Simulation summary

Task: estimate the vdW-DF3-opt1 result for the (001) surface of RhSb (space group Pnma) (9.5 Å film).
Answer: density of states within about 0.2 eV of the Fermi level 0.448 states/eV per atom

Task: estimate the rMS-RPBEl result for a (11-20)-oriented surface of HfTaB4 (space group No. 191) (4.7 Å thin film).
Answer: density of states within about 0.2 eV of the Fermi level 0.398 states/eV per atom

Task: estimate the PBEsol result for a (100)-oriented surface of copper monoxide (space group No. 87) (10.3 Å thin film).
Answer: density of states within about 0.2 eV of the Fermi level 0.593 states/eV per atom

Q: What does BEEF-vdW give for a (001)-oriented surface of K2IrO4 (space group No. 12) (17.4 Å thin film) (remark: doubtful: the run may have ended in a false, metastable or unconverged electronic or spin state)?
A: The density of states within about 0.2 eV of the Fermi level is 0.954 states/eV per atom, the spin polarisation near the Fermi level is 30.66 % and the largest spin moment on one atom is 0.140 μB.

Q: What does r2SCAN+SOC give for the (110) surface of RhZn (space group Pm-3m) (10.5 Å film) (remark: doubtful: the k-mesh, or the interpolation on it, may be too coarse)?
A: The density of states within about 0.2 eV of the Fermi level is 0.736 states/eV per atom.

Task: estimate the HSE06 result for a (100)-oriented surface of CuAl2-type AgIn2 (6.8 Å thin film) (remark: doubtful).
Answer: density of states within about 0.2 eV of the Fermi level 0.374 states/eV per atom

Q: What does r2SCAN give for the (10-10) surface of Sc3Pt2 (space group P-3m1) (7.9 Å film)?
A: The density of states within about 0.2 eV of the Fermi level is 0.751 states/eV per atom.

Q: What does WC give for a slab cut parallel to the (001) plane of ScZnIn2 (approximately 7 Å in thickness, {0001}-oriented with respect to the parent hexagonal axes) (remark: doubtful)?
A: The density of states within about 0.2 eV of the Fermi level is 0.677 states/eV per atom.

Task: estimate the r2SCAN result for a (100)-oriented surface of Ta2VSi2 (space group No. 127) (6.4 Å thin film).
Answer: density of states within about 0.2 eV of the Fermi level 0.919 states/eV per atom

Task: estimate the optPBE-vdW result for a (100) film of Rh5Ge3 (about 14 Å thick, with Au for the outermost Rh).
Answer: density of states within about 0.2 eV of the Fermi level 0.531 states/eV per atom

Q: What does HSE06 give for a slab cut parallel to the (100) plane of HfZrTa2Si2 (thickness ≈ 8 Å, V substituted for the outermost Ta)?
A: The density of states within about 0.2 eV of the Fermi level is 0.842 states/eV per atom.

Q: What does r2SCAN+SOC give for a (110)-oriented surface of Ta5W4Ru (space group No. 123) (6.8 Å thin film)?
A: The density of states within about 0.2 eV of the Fermi level is 0.936 states/eV per atom.

Task: estimate the PBEsol result for a (100)-oriented surface of Mo2Rh2Pt5 (space group No. 12) (12.4 Å thin film).
Answer: density of states within about 0.2 eV of the Fermi level 0.993 states/eV per atom

Task: estimate the r2SCAN result for a (010)-oriented surface of Pt2GeSi2 (space group No. 11) (5.4 Å thin film).
Answer: density of states within about 0.2 eV of the Fermi level 0.361 states/eV per atom

Q: What does HSE06 give for a (11-20)-oriented surface of 211 MAX phase Ta2AlC (6.1 Å thin film) (remark: doubtful)?
A: The density of states within about 0.2 eV of the Fermi level is 0.328 states/eV per atom.

Q: What does HSE06 give for a (010)-oriented surface of Zr2Co2Al (space group No. 71) (15.6 Å thin film)?
A: The density of states within about 0.2 eV of the Fermi level is 0.474 states/eV per atom.